Calculated properties

Sc4Y3N7 in R3m / r2SCAN+SOC (remark: doubtful: it includes the strain energy of another functional's geometry) / formation energy from the elements: -2.04 eV/atom
Zr3Ta2Al in #65 / HSE / formation energy from the elements: -0.05 eV/atom
AgAl2O3I in Cm / GGA-PBEsol / formation energy from the elements: -1.88 eV/atom
BaSr2CaS4 in #10 / PET-MAD-S 1.6+D3(BJ) (machine-learned potential) / formation energy from the elements: -2.54 eV/atom
NaAgAlF6 in #5 / r2SCAN+SOC / formation energy from the elements: -2.76 eV/atom
PbGeSi4 in #44 / HSE (remark: doubtful: it includes the strain energy of another functional's geometry) / formation energy from the elements: 0.22 eV/atom
TiAg2 in #191 / BEEF-vdW / formation energy from the elements: 0.15 eV/atom
ordered Cs1.5Li1.5P in #166 / PET-OMat-S (machine-learned potential) / formation energy from the elements: -0.43 eV/atom
Ca4O4Br3Cl in #8 / HSE06+D3(BJ) / formation energy from the elements: -2.30 eV/atom
ScLaYAg in #99 / HSE (remark: doubtful: it includes the strain energy of another functional's geometry) / formation energy from the elements: -0.06 eV/atom
Mo2SSe2Te in #160 / rVV10 / formation energy from the elements: -0.55 eV/atom
TiRhCu4 in #216 / GGA-PBEsol / formation energy from the elements: -0.18 eV/atom
TiW2NbC2 in #6 / MACE-MPA-0 (machine-learned potential) / formation energy from the elements: -0.37 eV/atom
BaAl2TiO6 in #148 / r²SCAN / formation energy from the elements: -3.27 eV/atom
TiTa2Ru in Immm / PET-MAD-S 1.6 (machine-learned potential) / formation energy from the elements: -0.34 eV/atom
RuAlO4 in #14 / GGA-PBEsol / formation energy from the elements: -1.83 eV/atom
TaPd6In in #123 / PET-OMat-S (machine-learned potential) / formation energy from the elements: -0.53 eV/atom
Fr3At2IBr3Cl3 in #8 / AM05 (remark: doubtful: it includes the strain energy of another functional's geometry) / formation energy from the elements: -1.10 eV/atom
copper metasilicate in #51 / TM (remark: not the ground state; doubtful: it includes the strain energy of another functional's geometry) / formation energy from the elements: -1.88 eV/atom
Y3AlN4 in #160 / r2SCAN+D3(BJ) / formation energy from the elements: -1.51 eV/atom
Hf2PtNi in Amm2 / SevenNet-0 (machine-learned potential) / formation energy from the elements: -0.83 eV/atom
Y2CuAgSn in Amm2 / GGA-PBEsol / formation energy from the elements: -0.50 eV/atom
H2AlCl5 in P1 / rVV10 / formation energy from the elements: -1.13 eV/atom
CaSn2Te3 in #164 / r²SCAN / formation energy from the elements: -0.78 eV/atom
MoAg2 in R-3m / LDA (remark: doubtful: it includes the strain energy of another functional's geometry) / formation energy from the elements: 0.38 eV/atom
HgZn4Se3Te2 in #44 / GGA-PBEsol / formation energy from the elements: -0.46 eV/atom
AlGeTe2 in #166 / r²SCAN / formation energy from the elements: -0.11 eV/atom
NaAgF2 in #194 / PBEsol+D3(BJ) / formation energy from the elements: -1.78 eV/atom
Ba4BiAsO8 in #65 / GGA-PBEsol / formation energy from the elements: -2.23 eV/atom
CaInAlGe2 in #156 / r²SCAN / formation energy from the elements: -0.39 eV/atom
NbRu2In in #225 / rSCAN (remark: doubtful: it includes the strain energy of another functional's geometry) / formation energy from the elements: -0.37 eV/atom
Ti2TaAl5 in I4/mmm / GGA-PBEsol / formation energy from the elements: -0.34 eV/atom